{"formula": "Cu at the (10-12)[1-210] symmetric tilt grain boundary in hcp Ru", "case": "1.46 solute atoms/nm²", "xc": "RPBE", "remark": "the same calculation in r2SCAN missed its lab check", "solute segregation energy from its most stable site in bulk Ru to the most favourable segregation site (negative for exothermic segregation) [eV]": -0.49}